First-principles data

compound	space group	functional	calculated direct band gap [eV]
Bi₄As₂Se₃S	Cm, no. 8	r2SCAN	0.527